First-principles data

splitting of chemisorbed Al(CH3)2F into adsorbed Al(CH3)2 and a fluorine adatom on Al-terminated Al3Ti(110) by harmonic transition-state theory on optB88-vdW//rev-vdW-DF2 (remark: the same calculation in rev-vdW-DF2 missed its lab check on barriers; further bonds break past the saddle) -> log10 k_fwd (s⁻¹) at 200 °C 6.4, log10 k_fwd (s⁻¹) at 300 °C 7.6, log10 k_fwd (s⁻¹) at 400 °C 8.4, log10 of the backward rate constant in site⁻¹ s⁻¹ at 300 °C and unit coverages 10.5, log10 of the reactive sticking coefficient at 300 °C 0.0
amorphous-phase Al2O3, reaction Al-O + HF → Al-F + H-O of one molecule with one Al-O bond, reaction at one typical 1.91 Å bond, where the attacked Al has 5 O ligands and the departing O binds 4 Al at 91°, 92° and 156° to that bond by PBE0-D3(BJ) on r2SCAN+rVV10 geometries (remark: a learned potential made the glass; the molecule splits at another bond first; the attacked bond doesn't fully break) -> calculated band gap E_g of the simulation cell (Γ point, product) 6.47 eV
SiMe3(NHSiMe3) adsorbed on fluorinated monoclinic HfO2(-111), with 18.3 F per nm², undissociated, 0.76 molecules/nm² by r2SCAN+rVV10 (remark: the surface is metastable, as it has a lower form; a bond of the surface opens) -> E_def,surf 0.13 eV, distortion energy of the adsorbate, E_dist,ads 0.04 eV, interaction energy of the deformed adsorbate and surface -0.89 eV, nonlocal dispersion component of E_ads -0.54 eV
α-cristobalite SiO2(101) with 4.9 single silanols per nm², C atom (in C13H17HfO; bonded to 3 H and C; one of 2 alike) of the adsorbed product of the step O-H* + Hf(MeCp)2Me(OMe) → O-Hf(MeCp)2(OMe)* + CH4, coverage 0.61 per nm² by PBEsol ΔSCF on r2SCAN+rVV10 geometries (remark: not checked against measurements; the product may have lower forms) -> core-level C 1s binding-energy shift (relative to C bonded to 3 H and C in gaseous Hf(MeCp)2Me(OMe)) -0.24 eV
4H-SiC, vacancy on the C sublattice neighboring Ti incorporated on the Si sublattice (V_C–Ti_Si), hk pair with h on the C sublattice and k on the Si sublattice, net magnetic moment 1 μB when the charge is +1 and 0 μB when it is 0 by HSE (remark: the spin is unsure) -> transition level ε(1+/0) measured from the VBM 1.35 eV, transition level ε(1+/0) measured down from the CBM 1.79 eV
the gas-phase reaction Mo(cyclo[CH2CHCHCHCHCHCH])(CO)2 + C6H5OH → MoH(cyclo[CH2CHCHCHCHCHCH])(OC6H5)(CO)2, second reactant: a molecular model of a phenolic hydroxyl; surface modeled: an oxidised carbon mask, or a resist by PBE0-D3(BJ)//ωB97X-D3(BJ) (remark: not checked against measurements; a species has a lower, rearranged form) -> enthalpy change of the reaction at 298 K -50.5 kJ/mol
layered hexagonal AlN (layers constrained to be planar) with 25% of the cations replaced by B atoms that fill adjacent basal planes one after another, Al36B12N48 supercell, zero stress by r2SCAN+rVV10 -> effective coordination number of boron 2.7, mean bond length of boron atoms 1.485 angstrom, effective coordination number of aluminum 4.4, mean bond length of aluminum atoms 1.919 angstrom, effective coordination number of nitrogen 3.5, mean bond length of nitrogen atoms 1.780 angstrom
single gas-phase pair of neutral V and Cr atoms, zero of energy at infinitely separated atoms, lowest electronic state obtained by scalar-relativistic MP2 (remark: not checked against measurements; less sure, as one determinant describes the pair poorly) -> interaction energy ΔE_int at 1.6 Å -2.287 eV
β-Si3N4(0001) surface with initial F and NH coverages of 6.0 and 6.0 nm⁻², respectively, after uptake of 1.3 HF per nm², cell area 1.50 nm² by r2SCAN+rVV10 (remark: a rebuilt layer, which a real surface needn't reach) -> ⟨q_Bader⟩, added F, CN_Si = 1 -0.88 e, average F-Si distance for added F with 1 bonded Si neighbors 1.590 angstrom
Cu (Fm-3m), Cu vacancy at the 1/2⟨110⟩ edge dislocation line, 1/2⟨110⟩(111) slip system, dislocation line along ⟨112⟩, one defect every 8.7 Å along the dislocation by r2SCAN on PBEsol geometries (remark: this method missed its lab check) -> binding energy to the dislocation (positive = attractive) 0.32 eV
shorted Hf0.5Zr0.5O2 FeCAP (Pca21 phase, (001) orientation) with RuAl(110) on both sides, ferroelectric: ordered alloy, 4 cation layers, single domain, electrodes: CsCl-type RuAl strained to the ferroelectric, interfaces: abrupt, polarization reference: cubic fluorite by r2SCAN+rVV10 (remark: not checked against measurements) -> mean cation–anion relative polar displacement along the plane normal in the bulk 0.29 angstrom
loss of one F atom from adsorbed SiF3 to the Mo(110) surface, leaving SiF2* and F* by r2SCAN+rVV10//rev-vdW-DF2 (remark: not checked against measurements) -> ΔE_rxn (species adsorbed separately) 0.25 eV
2H-MoS2 (P63/mmc), As on Mo's site by G0W0 from r2SCAN + r2SCAN+rVV10 relaxation energies (remark: not converged with the cell's size; not checked against measurements) -> transition level ε(0/1-) measured from the VBM 0.36 eV
InP(001)-(2×2), H-covered, neutral Al atom on In's site, one H per dimer, 1.39 nm² cell by ωB97M-V//r2SCAN+rVV10 (remark: r2SCAN+rVV10 missed its lab check) -> segregation energy from the tenth atomic layer to the second atomic layer (negative if favourable) 0.13 eV, segregation energy from the tenth atomic layer to the fourth atomic layer (negative if favourable) -0.20 eV, segregation energy from the tenth atomic layer to the sixth atomic layer (negative if favourable) 0.00 eV, segregation energy from the tenth atomic layer to the eighth atomic layer (negative if favourable) -0.06 eV
rutile TiO2, F incorporated on the O sublattice (F_O), charge 0, spin 1/2, about Cs symmetry, nucleus: O with 3 Ti at 1.88 to 1.98 Å, 1.98 Å from the atom with the most spin by PBEsol on HSE06 geometries -> isotropic part of the ¹⁷O hyperfine tensor 4.96 MHz, electron–nuclear dipolar coupling constant T for ¹⁷O (A∥ = A_iso + 2T) -2.53 MHz, site spin magnetisation (Voronoi-cell integration) 0.015 electrons
amorphous phase of InGaZnO4 (3 K/ps quench), Zn atom (bonded to 4 O; 2.91 Å from the defect) (the lower in coupling of 2 such) at an O vacancy holding one H (charge -1; as H on metal; the missing O was bonded to 2 In and 1 Zn; nearest metals Zn at 1.4 Å, Ga at 1.5 Å, In at 2.4 Å, Zn at 2.9 Å and Zn at 3.5 Å) by LAK on r2SCAN geometries (remark: such values missed their lab check; a learned potential made the glass; metals trap two of the electrons, and in HSE06 such forms are almost never as stable as charge +1) -> ⁶⁷Zn quadrupole coupling C_Q (eQV_zz/h) 28.0 MHz
gas-phase reaction SiCl3(SH) → SiCl3 + SH by ωB97M(2)//PBE0-D3(BJ) (remark: not checked against measurements) -> bond dissociation enthalpy at 298 K 377.8 kJ/mol
breaking of the Si-O bond by H2O attack on Si(CH3)(OH)2-OSi(OH)3 (a molecular model of low-k organosilicate) in aqueous media, in neat water with 3 additional explicit waters, associative route by ωB97M-V/C-PCM//B3LYP-D4 (remark: this method missed its lab check) -> Gibbs free energy of the reactant complex relative to the separated reactants at 25 °C 3.6 kJ/mol, free energy ΔG of the reaction intermediate referenced to infinitely separated reactants (adduct, 25 °C) 106.7 kJ/mol, Gibbs free energy change from the separated reactants to the product complex at 25 °C 22.7 kJ/mol
gas-phase reaction SiH3(NSi2H6) → SiH2(NSi2H6) + H, NSi2H6: disilylamido by ωB97M-V//PBE0-D3(BJ) -> bond dissociation enthalpy at 298 K 385.0 kJ/mol, ΔG (298 K, 1 bar) 346 kJ/mol, ΔG (500 K, 1 bar) 318 kJ/mol, ΔG (700 K, 1 bar) 289 kJ/mol
gaseous WH2F3, name: trifluorodihydridotungsten by ωB97M-V//ωB97X-D3(BJ) -> W 5d contribution to the orbital from which the electron is removed in vertical ionisation 78 %, F 2p contribution to the orbital from which the electron is removed in vertical ionisation 19 %, r_rms (ionized orbital, vertical ionization) 1.3 angstrom
gas-phase dissociation GeMe3(SiCl3) → GeMe3 + SiCl3 by B2GP-PLYP-D3(BJ)//ωB97X-D3(BJ) (remark: not checked against measurements) -> bond dissociation energy (BDE) at 0 K 3.40 eV
gas-phase dissociative electron attachment e⁻ + SnH2(OMe2) → SnH(OMe2)⁻ (as loosely held pieces) + H by PBE0-D3(BJ)//ωB97X-D3(BJ) (remark: not checked against measurements) -> 0 K thermochemical threshold energy 1.70 eV
clean CoSi2(111) terminated by a Si-Co-Si trilayer, H2 adsorbed, supercell area of 1.10 nm² by optB88-vdW//r2SCAN+rVV10 (remark: not checked against measurements) -> energy of molecular adsorption, with negative values meaning bound -0.08 eV
gaseous SeBr(NH2), name: amidobromoselenium by ωB97M-V//ωB97X-D3(BJ) (remark: not checked against measurements) -> vertical ionisation energy (VIE) 8.97 eV, IP_ad 8.58 eV, vertical first electron affinity 0.18 eV, AEA (anion consists of loosely bound fragments) 1.87 eV
the reaction CH2N* → CH2* + N* on Al-terminated γ-TiAl(110) by r2SCAN+rVV10//rev-vdW-DF2 (remark: not checked against measurements; the slab's lower magnetic state isn't used) -> ΔE_rxn (species adsorbed separately) -1.22 eV
the gas-phase dissociative electron attachment e⁻ + RhF2Cl → RhFCl + F⁻ by PBE0-D3(BJ)//ωB97X-D3(BJ) (remark: not checked against measurements) -> 0 K thermochemical threshold energy -0.35 eV
tetragonal BaTiO3(001) film (space group P4mm) between two short-circuited SrO-terminated SrRuO3(001) electrodes, t_FE = 17 cation layers, TiO2-terminated, cubic perovskite SrRuO3 strained to the FE lattice, sharp interfaces, single domain by PBEsol with a finer k-mesh on r2SCAN+rVV10 geometries (remark: the same calculation in HSE06 missed its lab check; a band edge may be pinned at the Fermi level) -> n-type Schottky barrier with polarisation pointing away from the interface 0.84 eV, electron SBH at the interface on the head side of the polarization vector 0.20 eV, hole barrier height for polarization directed away from the interface 0.96 eV, Schottky barrier for holes Φ_Bp (P toward the contact) 1.61 eV
freestanding ZrO2 membrane with (001) faces and 8 cation layers, derived from the polar oIII polymorph (Pca2_1), polar c axis, 2 H2O adsorbed on each surface per 27 Å² cell, surfaces labeled by the as-cut polarization by HSE06 on r2SCAN+rVV10 geometries (remark: the same calculation in r2SCAN+rVV10 missed its lab check; the film left that phase as it relaxed, and what it became depends on the search; rough, as the bare film leaves this phase) -> E_ads per H2O on the clean slab (negative if exothermic) -1.264 eV
amorphous InGaZnO_x (In/Ga/Zn molar ratio 3/2/1), In atom (bonded to 5 O; 3.80 Å from the defect) at interstitial H (charge +1; as a hydroxyl; nearest metals Ga at 2.4 Å, Zn at 2.5 Å, Ga at 3.1 Å, In at 3.2 Å and Zn at 3.7 Å) by LAK on r2SCAN geometries (remark: such values missed their lab check, which had only other elements; a learned potential made the glass) -> C_Q (e²qQ/h) of ¹¹⁵In 230 MHz
CdS (P63mc), glide on (10-10) with slip vector 1/3[-12-10], interplanar spacing at the slip plane 2.36 Å, 2% biaxial compressive strain in the slip plane by r²SCAN -> magnitude of the slip vector 4.081 angstrom
Ru-substituting S at the [001] symmetric tilt Σ5 (310) grain boundary in CsCl-type RuAl, solute replacing Ru at 0.6 Å from the GB plane, coverage of 1 atom per 0.84 nm² by r²SCAN (remark: not checked against measurements; the solute relaxes over 1 Å off that site) -> segregation energy relative to a substitutional site in bulk RuAl (negative = favorable segregation) -0.86 eV
protonolysis reaction AlH(CH3)2(g) + CH3OH(g) → Al(CH3O)(CH3)2(g) + H2(g) by r2SCAN-D4//ωB97X-D3(BJ) -> enthalpy change of the reaction at 298 K -139.4 kJ/mol